Calculated properties

Q: What does PBE give for the (0 1 0) facet of TiIrO4 (Cmmm, #65) (6.4 Å thin film)?
A: The calculated band gap is 0.0 eV.

Q: What does LDA give for a neutral In vacancy in InAl3As4 (R3m) (32-atom cell) (remark: doubtful: the moment doesn't fit the electron count, so bands are partly filled on this k-mesh)?
A: The net magnetic moment of the simulation cell (spin only) is 0.587 μB and the max. atomic spin moment ms is 0.137 μB.

Q: What does PBEsol give for Sr3NbO4 (Pm-3m, #221)?
A: The V/N is 15 Å^3/atom.

When Ti (hcp, P63/mmc) is measured, the work function is 4.33 eV.
Q: What does PBE give for the (1 1 0) facet of Ti (titanium) (Fm-3m, #225) (5.7 Å thin film)?
A: The work function Φ is 3.3 eV.